First-principles data

formula, space group, system, method, remark, result
(-111)-oriented monoclinic HfO2 after surface hydroxylation (2.3 × 10¹⁴ terminal and 2.3 × 10¹⁴ bridging OH groups/cm²), -, "C atom (in C4H12N2Sn; bonded to 3 H and N; one of 4 alike) of the adsorbed product of the step O-H* + O-Sn(NMe2)3* → (O)2Sn(NMe2)2* + HNMe2 (earlier: Sn(NMe2)4 binds at O-H and loses NMe2 as HNMe2), adsorption density 0.76 nm⁻²", HSE06 ΔSCF on r2SCAN+rVV10 geometries, "its lab check passed, but had no case like this; the product may have lower forms", "C 1s core-level binding energy (CLBE, from the surface's pre-adsorption vacuum level, aligned to one measured peak) 290.63 eV"
amorphous In-Zn-O with In:Zn = 1:3, -, "In atom (bonded to 5 O; to 6 O without the defect; 2.38 Å from the defect) at an O vacancy (charge +2; the missing O was bonded to 1 In and 4 Zn; nearest metals Zn at 2.0 Å, Zn at 2.1 Å, Zn at 2.3 Å, In at 2.4 Å and Zn at 3.0 Å)", HSE06 on r2SCAN geometries, "such values missed their lab check, which had only other elements; a learned potential made the glass; includes a lasting rearrangement of the glass; the sign means little, as η is near 1", quadrupole coupling constant C_Q of ¹¹⁵In 119 MHz
amorphous In-Ga-Zn oxide (In:Ga:Zn = 2:3:1), -, "Ga atom (bonded to 4 O; 3.43 Å from the defect) at an O vacancy holding one H (charge +1; as H on metal; the missing O was bonded to 2 Ga and 1 Zn; nearest metals Ga at 1.7 Å, Ga at 1.7 Å, Zn at 2.6 Å, Ga at 3.5 Å and Zn at 3.5 Å)", r²SCAN, such values missed their lab check; a learned potential made the glass; includes a lasting rearrangement of the glass, quadrupole interaction constant C_Q of the ⁷¹Ga nucleus 13.0 MHz; quadrupole asymmetry parameter η 0.81
AlCl3 adsorbed on the Al-terminated (100) face of RuAl after preadsorption of 11.2 CO species per nm², -, surface cell area 1.07 nm², RPBE//rev-vdW-DF2, the same calculation in rev-vdW-DF2 missed its lab check on clean surfaces; it may split as it lands; it binds differently on the clean surface, change in adsorption energy relative to the clean surface (positive = weaker binding) 1.82 eV
a-HfO2 on a-Al2O3, -, O atom (bonded to 3 Hf at 2.05 to 2.14 Å; 5.1 Å from the defect's centre; 5.8 Å into the amorphous HfO2 from the other interface) at an O vacancy (charge 0; 5.1 Å into the amorphous HfO2 from the interface) in a stack, r2SCAN ΔSCF on HSE06 geometries, atoms' shifts narrowly missed their lab check; one small model of the interface, O 1s CLS vs. mean BE inside defect-free a-HfO2 -0.42 eV
hydroxylated anatase TiO2 (001) facet with 4.7 singly coordinated OH groups per nm², -, "Xe atom (no bond to the surface) of reacted XeF2 (split into Xe (with no bond to the surface) and 2 × F (on Ti)), adsorption density 0.78 nm⁻²", r2SCAN ΔSCF on r2SCAN+rVV10 geometries, not checked against measurements; the real surface's full reconstruction is left out; other products may be lower, "ΔEB(Xe 3d5/2) relative to Xe bound to 2 F in XeF2(g) -4.50 eV; Xe 3d5/2 initial-state shift vs. Xe bound to 2 F in XeF2(g) -3.56 eV; electronic relaxation part of the xenon 3d5/2 XPS shift, referenced to Xe attached to 2 F in XeF2 vapour -0.94 eV"
hydroxylated m-ZrO2(-111) at a bridging OH coverage of 4.5 nm⁻², -, "C atom (in C3H9NOZr; bonded to 3 H and N) of the adsorbed product of the step (O)2Zr(NEtMe)2* + H2O → (O)2Zr(NEtMe)(OH)* + HNEtMe (earlier: Zr(NEtMe)4 binds at O-H and loses NEtMe as HNEtMe, then the grafted group loses NEtMe as HNEtMe to another O-H), adsorption density 0.75 nm⁻²", r2SCAN+rVV10, the product may have lower forms, distance from C to its nearest bonded H neighbour 1.09 Å; d_max(C–H) 1.10 Å; length of the C–N bond 1.45 Å; perpendicular height above the outermost heavy atom of the adsorbate-free substrate 3.8 Å
β-phase ZrF4(100) with a single added ZrF4 unit, -, "reaction Zr* + 4 F* + THF(g) → ZrF4(THF)(g) at the added Zr atom (originally bonded to 6 F), 1.54 nm² surface cell", ωB97M-V//r2SCAN+rVV10, not checked against measurements, total reaction energy per atom removed 1.01 eV
activated complex of the insertion SiH(CH3)3(g) + SiCl2(g) → CH3SiH(CH3)SiCl2CH3(g), -, singlet pathway, ωB97X-D3(BJ), -, breaking Si–C bond length 2.21 Å; Mayer bond order (MBO) of the Si–C bond being broken 0.52; length of the forming Si–Si bond 2.38 Å; Mayer bond order of the forming Si-Si bond 0.67; Si···C separation in the nascent bond 2.14 Å; Mayer bond order of the forming Si-C bond 0.65
"clean GaN(0001) with N adatoms, strained by −1.5% in its plane", -, "reaction 2 N (adatoms) → N2(g) (desorption of a group V dimer) at two adatoms in neighbouring hollows (bare N and bare N), not counting the cost of moving one adatom there from the 2×2 pattern, 1.02 nm² cell", transition-state theory on r2SCAN+rVV10, not checked against measurements; a spin crossing wasn't calculated; a structure isn't fully relaxed; its electronic state is in doubt; the forward barrier counts from a state in which a bond has already changed; the path was followed in a higher electronic state, decadic logarithm of the kinetic constant in 1/s for an intermediate crossing the barrier at 700 °C -0.7; decadic logarithm of the kinetic constant in 1/s for an intermediate crossing the barrier at 900 °C 1.8; decadic logarithm of the kinetic constant in 1/s for an intermediate crossing the barrier at 1100 °C 3.6
bare Rh(111) surface, -, "Mo atom (bonded to O and 4 Cl, and to Rh of the surface) of intact adsorbed MoOCl4, adsorption density 1.01 nm⁻²", RPBE ΔSCF on r2SCAN+rVV10 geometries, "not checked against measurements; at best metastable, as a reacted form is lower; less sure for a transition metal in a compound", Mo 3d5/2 CLS after adding the surface's pre-adsorption work function (ref. Mo bonded to O and 4 Cl in MoOCl4 gas) -5.55 eV
orthorhombic ZrSi2, Cmcm, "Ir diffusing by the vacancy mechanism, substitutional on the Si site, bound to V_Si, lattice parameters c < a < b, chemical-potential bounds set by elemental phases or spontaneous vacancies, no competing compounds", optB86b-vdW on r2SCAN geometries, the same calculation in r2SCAN missed its lab check; diffusion in real samples may be far faster, Zr-rich activation energy for diffusion via equilibrium vacancies 1.74 eV; Si-rich activation energy for diffusion via equilibrium vacancies 2.75 eV